DFT results

RbKCl6 [P2/m]
functional: r2SCAN+rVV10
electron mass (at 19° from [101]): 0.78 m_e
electron mass (along b): 9.8 m_e
electron mass (at 5° from [10−1]): 10 m_e

catamarcaite (Cu₆GeWS₈)
functional: DFT (r2SCAN)
electron mass (in the ab plane): 0.50 m_e
electron mass (along c): 0.71 m_e

CsTl₂GaF₆ [No. 166]
functional: DFT (r2SCAN)
electron mass (in the ab plane): 0.61 m_e
electron mass (along c): 0.66 m_e

TaNb(PO₄)₃ [No. 161]
functional: DFT (r2SCAN)
electron mass (in the ab plane): 4.2 m_e
electron mass (along c): 3.7 m_e

Y₂CoRhO₆ [No. 14]
functional: r2SCAN+U
electron mass (along a): 1.2 m_e
electron mass (along b): 1.2 m_e

Au₂O₃ [No. 43]
functional: DFT (r2SCAN)
electron mass (along a): 0.87 m_e
electron mass (along c): 1.0 m_e
electron mass (along b): 1.3 m_e

C₂H₃MnN₉O [No. 14]
functional: r2SCAN+rVV10
electron mass (at 7° from a): 5.2 m_e
electron mass (along b): 8.6 m_e
electron mass (at 7° from the normal to the ab plane): 15 m_e

Sr₂Cu(HSeO₃)₂(SeO₃)₂ [No. 2]
functional: DFT (r2SCAN)
electron mass (along a): 3.7 m_e

Zn₂GeSe₄ [No. 121]
functional: DFT (r2SCAN)
electron mass (in the ab plane): 0.28 m_e
electron mass (along c): 0.45 m_e

TlCdMnCl₅ [No. 15]
functional: r2SCAN+U+rVV10
electron mass (at 8° from c): 0.86 m_e
electron mass (at 8° from the normal to the bc plane): 3.0 m_e
electron mass (along b): 4.6 m_e

C2H7IN6 [Pna21]
functional: r2SCAN+rVV10
electron mass (along c): 7.1 m_e

NaLuCr₂O₈ [No. 119]
functional: DFT (r2SCAN)
electron mass (in the ab plane): 1.3 m_e
electron mass (along c): 1.2 m_e

TlCu₂PdCl₈ [No. 2]
functional: r2SCAN+rVV10
electron mass (at 16° from [110]): 6.5 m_e
electron mass (at 9° from [1−10]): 14 m_e
electron mass (at 3° from the normal to the ab plane): 45 m_e

Cs2CuPuBr6 [C2/m]
functional: r2SCAN+rVV10
electron mass (at 4° from [10−1]): 9.7 m_e
electron mass (at 30° from the normal to the ab plane): 14 m_e
electron mass (along b): 16 m_e

SrLaAgTe₃ [No. 11]
functional: r2SCAN+rVV10
electron mass (along b): 0.31 m_e
electron mass (at 2° from a): 0.37 m_e
electron mass (at 2° from the normal to the ab plane): 6.8 m_e

Rb2YGaSi4O12 [C2/c]
functional: DFT (r2SCAN)
electron mass (at 13° from c): 0.51 m_e
electron mass (along b): 0.56 m_e
electron mass (at 13° from the normal to the bc plane): 0.59 m_e